Formula; Space group; System; Method; Result; experimental value
triclinic H8Si12C4O23F2; P1; -; G0W0@r²SCAN; theoretical direct–fundamental quasiparticle gap difference (G₀W₀, electron–hole interaction neglected) 0.04 eV; -
LiCuO2; R-3m; -; r2SCAN; "shear modulus μ 81 GPa; elastic modulus 202 GPa"; -
cubic CdCm2Se4; Fd-3m; -; HSE06; theoretical band gap Eg 1.26 eV; -
6H-carborundum; -; -; r²SCAN+rVV10; "D_calc 3.23 g/cm^3; energy relative to competing phases -324 meV atom⁻¹; cohesive energy of the solid 6.59 eV per atom"; density 3210 kg/m³, or 3.21 g/cm³ (6H, 300 K), cohesive energy 6.34 eV per atom (6H)
hexagonal ZrAgZn(10-10) surface; P6_3/mmc; -; r2SCAN; work function 4.82 eV; -
rhombohedral ZnAlAsSe(11-20) surface; R3m; -; r²SCAN+rVV10; surface formation energy 0.77 J/m2; -
orthorhombic thallium(I) metavanadate(1 2 0) surface; Pbcm; -; r2SCAN; surface formation energy 0.22 J/m2; -
Nb8AlSb5; I422; -; r2SCAN; "shear modulus μ 71 GPa; elastic modulus 181 GPa"; -
triclinic Fe3Al2Si3; P-1; neutral Fe vacancy (V_Fe); r2SCAN; change in total cell magnetization due to one vacancy 0.00 Bohr magnetons; -
VCo2Zn; Fm-3m; -; r2SCAN; formation enthalpy -0.15 eV per atom; -
monoclinic ordered K0.5Li0.5Ni3SbO6; C2/m; -; r²SCAN+U; formation enthalpy -1.50 eV per atom; -
monoclinic TiGe2F8(1 0 1) surface; P2_1/c; -; r²SCAN+rVV10; surface formation energy 0.14 J/m2; -
monoclinic ScHf5N5; C2/m; -; r2SCAN; bulk modulus 240 GPa; -
orthorhombic HgCd2F6; Immm; -; r²SCAN+rVV10; "D_calc 7.51 g/cm^3; energy relative to competing phases 5 meV atom⁻¹; cohesive energy of the solid 3.20 eV per atom"; -
trigonal Nb2Ru; P-3m1; -; r2SCAN; formation enthalpy -0.13 eV per atom; -
trigonal ZrSi2N4; P-3m1; neutral N vacancy (V_N), in the nitrogen-rich limit; r2SCAN; E_form 3.55 eV; -